| Crystal | Space group | Method | Number of electrons in occupied 3d states per Mn atom | VBM-referenced center of mass of the occupied Mn 3d partial DOS [eV] | Number of electrons in occupied 1s states per H atom | VBM-referenced center of mass of the occupied H 1s partial DOS [eV] | Number of electrons in occupied 2p states per C atom | VBM-referenced center of mass of the occupied C 2p partial DOS [eV] |
|---|---|---|---|---|---|---|---|---|
| Mn4(C2O4)(PO4)2·2H2O | P21/c | r2SCAN+U+rVV10 | 5.2 | -2.28 | 0.4 | -8.28 | 1.5 | -6.82 |